Calculated properties

gas-phase reaction AlH2(CH3) → AlH(CH2) + H2; rev-vdW-DF2//PBE0-D3(BJ) (remark: the same calculation in ωB97M-V missed its lab check on main-group barriers); enthalpy barrier at 298 K for one step 257.2 kJ mol⁻¹
Ni(C2O4)2(H2O)2²⁻ ion in water solution, octahedral, triplet, ligand bound by 4 carboxyl O; ligand, in any protonation state: oxalate; ωB97M-V/SMD//B3LYP-D4 with no outer waters; IAO-derived charge on the nickel atom 1.37 e; mean intrinsic atomic orbital charge per oxalate ligand -1.76 e; mean q_IAO per H₂O ligand 0.08 e; q_IAO(most positive H) 0.429 e; Ni spin population 1.76
amorphous Al2O3 with 7.2×10¹⁴ OH/cm², reaction HCOOH → O2CH* + H* (by O-H scission), slab cell with a surface area of 1.11 nm²; HSE06-D3(BJ)//r²SCAN+rVV10 (remark: r2SCAN+rVV10 missed its lab check on barriers; one patch of a glass that a learned potential made; the slab has a lower form); apparent barrier (transition state vs. separated reactants) -0.97 eV
GaN (P63mc), wurtzite structure, in tension along [2-1-13], other stresses relaxed; r²SCAN; length of the most stretched Ga–N bond at 0% tensile strain 1.955 Å; length of the most stretched Ga–N bond at 1% tensile strain 1.961 Å; length of the most stretched Ga–N bond at 2.5% tensile strain 1.971 Å; length of the most stretched Ga–N bond at 5% tensile strain 1.990 Å; length of the most stretched Ga–N bond at 7.5% tensile strain 2.011 Å; length of the most stretched Ga–N bond at 10% tensile strain 2.037 Å
gas-phase reaction HfCl3(NMe2) → HfHCl3 + MeN=CH2; ωB97M-V//PBE0-D3(BJ) (remark: not checked against measurements; the saddle lies below the separated products); one-step enthalpic barrier at 298 K 184.8 kJ mol⁻¹; one-step free-energy barrier, ΔG‡, at T = 298 K and p = 1 bar 187 kJ mol⁻¹; one-step free-energy barrier, ΔG‡, at T = 500 K and p = 1 bar 188 kJ mol⁻¹; one-step free-energy barrier, ΔG‡, at T = 700 K and p = 1 bar 188 kJ mol⁻¹
a-SiO2 surface at a coverage of 4.1 OH/nm², band of the O-H stretch of OH bonded to Si (2 modes per cell), A_cell = 1.5 nm²; HSE06-D3(BJ) (remark: one small patch, and a learned potential made the glass); mean length of the bonds involved in the stretch 0.957 Å
an isolated pair of neutral Se and Te atoms, lowest electronic state found, head-on collision, by centre-of-mass energy; scalar-relativistic MP2 (remark: not checked against measurements); minimum interatomic separation R_min in a collision at 1 eV 1.879 Å; minimum interatomic separation R_min in a collision at 3 eV 1.813 Å; minimum interatomic separation R_min in a collision at 10 eV 1.663 Å; minimum interatomic separation R_min in a collision at 30 eV 1.454 Å; minimum interatomic separation R_min in a collision at 100 eV 1.170 Å; minimum interatomic separation R_min in a collision at 300 eV 0.918 Å
a free-standing (001) film of 4 cation layers cut from tetragonal (P42/nmc) HfO2, indexed on a 3.6 × 3.6 × 5.2 Å cell, bare; r²SCAN+rVV10 (remark: not checked against measurements; it may have no barrier to the lower form; only metastable); eff. coordination no., cation layer 1 from the surface, avg. of both faces 4.6; eff. coordination no., cation layer 2 from the surface, avg. of both faces 5.6
low-density amorphous InGaZnO4 (4.75 g/cm³), In atom (bonded to 6 O; 2.53 Å from the defect) at interstitial H (charge +1; as a hydroxyl; nearest metals In at 2.5 Å, In at 2.6 Å, In at 2.7 Å, Zn at 2.9 Å and Ga at 3.2 Å); LAK on r²SCAN geometries (remark: such values missed their lab check, which had only other elements; a learned potential made the glass); quadrupole coupling constant C_Q of ¹¹⁵In 236 MHz
Pca2_1 ZrO2 (110) slab in vacuum (8 cation layers), ε_biaxial = -3%, bare slab, polar axis ∥ [001]; HSE06 on r²SCAN+rVV10 geometries (remark: not checked against measurements; it may have no barrier to the lower form; only metastable; the k-mesh can miss a band edge); depth of the bulk conduction band minimum below the higher of the two surface vacuum levels 2.07 eV; E_ea relative to the bulk conduction-band edge (face with the lower vacuum energy) 1.16 eV
Si(111) with every top Si atom bearing a single H, etch step (*Si)SiBr3 → *SiBr + SiBr2(g) (SiBr2 leaving), A = 1.15 nm² per surface cell; r²SCAN+rVV10 (remark: this method missed its lab check on barriers); forward activation energy 1.72 eV; activation energy of the reverse reaction, measured from the adsorbed products 0.25 eV; overall barrier including desorption (largest rise from any state to a later one) 1.80 eV
bare TiN(100), bis(ethylcyclopentadienyl)ruthenium adsorbed on a full inhibitor layer of aniline (bound by aniline → C6H6N* + ½ H2; 4.5 per nm²), 1.78 nm² cell; transition-state theory on optB88-vdW//r²SCAN+rVV10 (remark: not checked against measurements; with estimated vibrations); log10 k_des (k_des in s⁻¹) for desorption of the intact molecule at 150 °C 11.1; log10 k_des (k_des in s⁻¹) for desorption of the intact molecule at 250 °C 12.5
polar orthorhombic (Pca21) Hf0.5Zr0.5O2 with Ti on 12.5% of the cation sites, (001) film at +2% biaxial strain, one quasi-random Hf14Zr14Ti4O64 cell, single domain, axis 1 the long one and 3 along the polarization as counted from fluorite; GGA-PBEsol (remark: not checked against measurements); elastic modulus C44 74 GPa; elastic modulus C55 36 GPa; elastic modulus C66 86 GPa
H3PO4 attack on Si(OH)3-OH in water with cleavage of the Si-O bond, with 3 extra explicit water molecules and 1 M etchant, via an associative route; PBE0-D3(BJ)/SMD//B3LYP-D4 (remark: this method missed its lab check; the change with temperature is unreliable); per-bond log10 TST rate (rate in s⁻¹) for 1 M etchant at T = 80 °C 2.7; per-bond log10 TST rate (rate in s⁻¹) for 1 M etchant at T = 160 °C 2.6
first transition state in the aqueous cleavage of the Ge-Si bond of GeH-Si at a corner of a ten-atom cage cut from silicon and capped with H, as on a (111) face, with Si elsewhere (a cluster model of SiGe) by F⁻, 3 further explicit waters, etchant at 1 mol/L, direct path with no adduct; at this point: Ge-F forms, Ge-O forms and Ge-Si breaks; B3LYP-D4/C-PCM; distance between the central Ge and the leaving Si 4.222 Å; imaginary frequency (absolute value) 58 cm^-1
gaseous TeO(OH), name: hydroxooxotellurium; binary-encounter-Bethe (BEB) theory on Hartree-Fock orbitals with an ωB97M-V threshold (remark: not checked against measurements); σ_ion (total, electron impact, 10 eV) 0.109 Å²; σ_ion (total, electron impact, 12 eV) 0.397 Å²; σ_ion (total, electron impact, 15 eV) 1.03 Å²; σ_ion (total, electron impact, 20 eV) 2.50 Å²; σ_ion (total, electron impact, 30 eV) 4.71 Å²; σ_ion (total, electron impact, 50 eV) 6.62 Å²
fluorosilicate glass (SiOF) with 7 atomic percent fluorine (model composition Si36F8O68), reaction Si-O + H2 → Si-H + H-O of one molecule with one Si-O bond, 3-bond average, typical sites; r²SCAN on r²SCAN+rVV10 geometries (remark: barely checked against measurements; the glass is a bond-switching model; probably about 0.2 eV too low, to judge by coupled cluster on molecules; at some sites a higher saddle may lie on the way); E_TS (vs. free gas + empty glass) 2.74 eV; energy barrier relative to the most stable pre-reaction complex at the bond 2.79 eV
bare Mo(110) surface, Si atom (in ClSi; bonded to Cl, and to 4 Mo of the surface; one of 2 alike) of reacted Si2Cl6 (split into 2 × ClSi (on Mo) and 4 × Cl (on Mo)), coverage 0.89 × 10¹⁴ cm⁻²; r²SCAN+rVV10 (remark: other products may be lower); bond distance R(Si–Cl) 2.05 Å; distance from Si to the nearest surface Mo atom 2.43 Å; largest Si(adsorbate)–Mo(surface) bond distance 2.79 Å; vertical position with respect to the top non-H surface atom prior to adsorption 1.8 Å
amorphous gallium-zinc oxide (1:1 Ga:Zn), O atom (bonded to 1 Ga and 3 Zn; 3.28 Å from the defect) at an O vacancy (charge 0; the missing O was bonded to 1 Ga and 2 Zn; nearest metals Ga at 1.4 Å, Zn at 1.6 Å, Zn at 2.2 Å, Ga at 3.1 Å and Ga at 3.5 Å); LAK on r²SCAN geometries (remark: such values missed their lab check; a learned potential made the glass); ¹⁷O quadrupole coupling constant (C_Q) -3.17 MHz
Ge3≡Ge• dangling bond near the SiO2/Ge(001) interface, 1.1 Å into the Ge from interface 2, total charge 0, reaction: Ge• + H2 → Ge-H + H; r²SCAN (remark: one path at one site in one model; not checked against measurements); formation energy of the initial state from the neutral dangling bond and gas-phase H2 -0.04 eV; ΔE(∞), reactants and products each at infinite separation 1.56 eV
the reaction Ni(EtCp)* → Ni(cyclo[C(CHCH3)CHCHCHCH])* + H* on Ni-terminated δ-Ni2Si(100) (axes b < a < c); harmonic transition-state theory on rev-vdW-DF2 (remark: this method missed its lab check on barriers; the barrier may be too low, as DFT didn't follow the whole path); decadic logarithm of the forward rate coefficient in s⁻¹ at 200 °C 11.2; decadic logarithm of the forward rate coefficient in s⁻¹ at 300 °C 11.5; decadic logarithm of the forward rate coefficient in s⁻¹ at 400 °C 11.7; log10 of the reverse rate constant in s⁻¹ at 300 °C, per site at unit coverages 8.7
normal O site near the interface of an amorphous HfO2 film on amorphous InGaZn4O7, 1.8 Å into the amorphous HfO2 from interface 1, total charge +1, reaction: O-H → H on another O, sought towards the channel's middle; r²SCAN (remark: one path at one site in one model; not checked against measurements); ΔE‡ (forward) 0.36 eV; reverse barrier 0.34 eV; energy of reaction (final minus initial state) 0.03 eV
amorphous indium-gallium oxide (1:1 In:Ga), O atom (bonded to 2 In and 1 Ga at 1.81 to 2.14 Å), defect-free, melt-quenched sample 2; r²SCAN with semicore states (remark: such values missed their lab check; a learned potential made the glass); ¹⁷O quadrupole coupling constant (C_Q) 5.22 MHz
an extra Ru atom in amorphous Ga2O3, charge +1, Fermi level at mid-gap, mean over cells' lowest sites; DD-PBE0 on r²SCAN geometries (remark: not checked against measurements; a learned potential made the glass; an electronic state is unsure); formation energy with μ_Ru set to the energy of an isolated Ru atom -4.48 eV